First-principles data

NbSi4Ti2V in Pmmm, ε_biax = -1.5% in the (010) plane by DFT-PBEsol => density of states N(E) averaged over approximately EF ± 0.2 eV 0.513 states/eV per atom, E_strained − E_unstrained 6.997 meV atom⁻¹, direction-averaged in-plane stress σip (positive for tension) -5.468 GPa